a-In–Ga–Zn–O with cation ratio In:Ga:Zn = 2:3:1, 16 O atoms (those within 4 Å of the defect) at an O vacancy holding one H (charge -1; as H on metal; the missing O was bonded to 1 In and 2 Ga; nearest metals In at 1.8 Å, Ga at 1.8 Å, Ga at 2.4 Å, Zn at 2.8 Å and In at 2.9 Å) by DFT (r2SCAN) (remark: not checked against measurements; a learned potential made the glass; metals trap two of the electrons, and in HSE06 such forms are almost never as stable as charge +1; without the cell's charged background, about 0.2 eV higher per unit of positive charge) → initial-state ⟨EB(defect) − EB(no defect)⟩ for the O 1s level of the same atoms -0.14 eV